Q: What does r²SCAN give for cubic HfPdAuAl (F-43m, No. 216) (no spin)?
A: The mean atomic volume is 17 Å3/atom.

Task: estimate the r²SCAN result for orthorhombic Sc2GaB2 (Pmmm, No. 47).
Answer: enthalpy of formation -0.8 eV atom⁻¹

Q: What does r2SCAN+rVV10 give for triclinic BiSnGeO5 (P1, No. 1)?
A: The enthalpy of formation is -1.7 eV atom⁻¹.

Q: What does r2SCAN+U give for tetragonal Mn3Ru2O10 (P42/mnm, No. 136)?
A: The enthalpy of formation is -1.6 eV atom⁻¹.

Q: What does r²SCAN give for Y3RuO7 (C2221)?
A: The mean atomic volume is 13 Å3/atom.

Task: estimate the r2SCAN+rVV10 result for monoclinic Nb2SiO7 (P21, No. 4).
Answer: enthalpy of formation -2.9 eV atom⁻¹

Task: estimate the r²SCAN result for Y3Sc5Ni8 (Pm-3m).
Answer: enthalpy of formation -0.4 eV atom⁻¹

Q: What does r²SCAN give for monoclinic Au2IrO3 (P2, No. 3) (remark: the magnetic order is undecided)?
A: The maximum atomic magnetic moment μ_max is 0.18 μB, the magnetization is 0.00 T, the absolute value of the spin polarization at EF is 0.00 % and the magnetic energy difference ΔE = E_other − EFM (lowest-energy other order) is -2 meV per magnetic atom.

In the lab, NiO (NaCl type, Fm-3m) shows a band gap of 4.0 eV.
Q: What does r2SCAN+U give for hexagonal NiO (P63/mmc, No. 194)?
A: The calculated band gap Eg is 3.4 eV.

Q: What does r2SCAN+rVV10 give for orthorhombic Ni3RuSb3 (Cmcm, No. 63)?
A: The theoretical density is 9.28 g/cm^3, the decomposition energy ΔEd (compound minus competing phases) is 139 meV per atom, the energy of cohesion is 4.35 eV atom⁻¹ and the density of states at the Fermi energy is 0.65 per eV per atom.

Q: What does r2SCAN+U give for monoclinic InTiO3 (P2/m, No. 10)?
A: The total magnetic moment per atom is 0.0 μB per atom.

Q: What does r2SCAN+rVV10 give for cubic AgGa4SnSb3 (P-43m, No. 215)?
A: The enthalpy of formation is 0.0 eV atom⁻¹.